- RuPSe (space group P21/c): hybrid DFT (HSE06) calculated energy gap 0.82 eV